With HSE06, we obtain for InGa2Ge (space group P4/mmm) a calculated band gap E_g of 0.00 eV.

With rev-vdW-DF2, we obtain for TiNbB2 (space group Pm) a calculated band gap E_g of 0.00 eV.

With HSE06, we obtain for Pb4GeSn3 (space group P-43m) a calculated band gap E_g of 0.00 eV.

Calculations on Na2Bi2O2SSe (space group P4mm) (+0.75% axial strain in the [001] direction) with HSE06 yield a calculated band gap E_g of 1.62 eV.

Calculations on PdCuSn2 (space group Fm-3m) with sX-LDA yield a calculated band gap E_g of 0.00 eV.

With HSE06, we obtain for TiPd2O6 (space group P-31m) (same cell size and shape as ZrPd2O6) a calculated band gap E_g of 2.02 eV.

With r2SCAN, we obtain for ZnAl2SiP4 (space group I-42m) a calculated band gap E_g of 1.75 eV.

With HSE06, we obtain for GaAlNAs (space group R3m) (on the lattice of GaAlNP) a calculated band gap E_g of 0.00 eV.